Calculated properties

1. K2PbSnAs2 [P3m1]: rev-vdW-DF2 directional harmonic mean hole mass ⟨1/m_h*⟩⁻¹ 0.321 m_0
2. IrMgLi2 [P-43m], Mn dopant on a Mg site (Mn_Mg) (next to 4 Ir, 4 Li and 6 Mg), 1 in 8: r2SCAN lattice constant a 6.143 Å, mean dopant–neighbour distance over the 14 closest atoms 2.868 Å, per-atom volume change ΔV/V_0 -0.511 %
3. L12 Cu3Ag(111) surface [Pm-3m], 6.4 Å film: r²SCAN+rVV10 (remark: doubtful: the k-mesh, or the interpolation on it, may be too coarse) electronic DOS in a window of about ±0.2 eV centered on the Fermi energy 0.557 states/eV per atom
4. Ni6Sc2Si(0001) surface [P-3m1], 21.2 Å film: LDA (remark: doubtful: it includes the strain energy of another functional's geometry) specific surface energy 2.05 J m⁻²
5. AlIn6As2Sb5 [Cm], neutral In-site vacancy (V_In) (site 4 of 6), 42-atom cell: r²SCAN+D4 (remark: doubtful: the moment doesn't fit the electron count, so bands are partly filled on this k-mesh) total spin moment per cell 1.115 μ_B, highest spin magnetic moment among all atomic sites 0.318 μ_B
6. Zn5SSe3Te [Cm], neutral Te-on-Se antisite (site 2 of 3), 30-atom cell: HSE06 calculated width of the largest electronic gap close to E_F 1.456 eV, calculated HOMO-LUMO energy gap ΔE_HL 1.456 eV
7. full-Heusler AlCo2Mn: N12 electronic DOS in a window of about ±0.4 eV centered on the Fermi energy 0.683 states/eV per atom, DOS spin polarization near E_F 69.69 %, highest spin magnetic moment among all atomic sites 2.520 μ_B
8. Ga3In2As3Sb2(010) surface [Cm], 4.2 Å film: r2SCAN specific surface energy 0.44 J m⁻²
9. ZnN6 [P1], Ag dopant on a Zn site (Ag_Zn), 1 in 4: LDA total spin moment per cell 1 μ_B, highest spin magnetic moment among all atomic sites 0.286 μ_B
10. RuV2, thin (0001)-oriented layer, about 13 Å thick ({111} on the underlying cubic axes), with Ta for the outermost V: HSE06 calculated band gap 0.00 eV
11. Cs2VBr6 [Fm-3m], Te substituting for Br, 1 in 24: PBEsol electronic DOS in a window of about ±0.4 eV centered on the Fermi energy 0.467 states/eV per atom, DOS spin polarization near E_F 73.15 %, total spin moment per cell 3.001 μ_B, highest spin magnetic moment among all atomic sites 1.066 μ_B
12. Cu5Mg [R32]: r2SCAN formation enthalpy 0.00 eV atom⁻¹
13. TaYN2O [Pmc21]: SevenNet-0 (machine-learned potential) formation enthalpy -2.00 eV atom⁻¹
14. tetragonal zinc orthotitanate, Co dopant on a Zn site (Co_Zn) (6-fold site), 1 in 8: vdW-DF2 calculated width of the largest electronic gap close to E_F 0.542 eV, calculated HOMO-LUMO energy gap ΔE_HL 0.542 eV; vs expt.: undoped Zn2TiO4 (cubic inverse spinel, Fd-3m): optical gap 3.56 eV (direct Tauc plot, phase assigned within multiphase powder, diffuse reflectance Tauc plot)
15. BaMgAu2Ga [I-4m2], (100) surface, 6.6 Å film: r2SCAN specific surface energy 0.79 J m⁻²
16. In3RuY [Pm-3m], Co dopant on a Ru site (Co_Ru), 1 in 6: SOGGA (remark: doubtful: it includes the strain energy of another functional's geometry) substitutional energy 0.44 eV
17. Ta4V3Rh [P4/mmm], Ti substituting for V (site 3 of 3), 1 in 12: HSE06 electronic DOS in a window of about ±0.4 eV centered on the Fermi energy 0.857 states/eV per atom
18. Ni6Ir2Mn(001) surface [P-1], 10.8 Å film: r²SCAN+rVV10 (remark: not the ground state) electronic DOS in a window of about ±0.2 eV centered on the Fermi energy 0.869 states/eV per atom, DOS spin polarization near E_F -38.17 %, highest spin magnetic moment among all atomic sites 3.497 μ_B
19. Zn6AuIr5 [Immm], neutral antisite Au on the Ir sublattice (Au_Ir) (site 1 of 3), 24-atom cell, from the pure elements: PBEsol E_f -0.48 eV
20. YLaTe2O2 [Aea2]: r²SCAN+rVV10 calculated band gap 0.00 eV
21. BaPdAg2In4 [R-3m], (10-10) surface, 6.7 Å film: HSE06 (remark: doubtful: it includes the strain energy of another functional's geometry) specific surface energy 0.73 J m⁻²
22. Co2HfB2 [I4/mmm]: PBEsol (remark: without LO-TO splitting) top zone-centre optical mode 587 1/cm
23. Pd8AgZn2 [C2/m], (100) surface, 13.1 Å film: PBEsol electronic DOS in a window of about ±0.2 eV centered on the Fermi energy 0.840 states/eV per atom
24. VNbO5 [Pnma], Hf dopant on a Nb site (Hf_Nb), 1 in 4: HSE06 calculated width of the largest electronic gap close to E_F 1.752 eV, calculated HOMO-LUMO energy gap ΔE_HL 0.000 eV, total spin moment per cell 1 μ_B, highest spin magnetic moment among all atomic sites 0.248 μ_B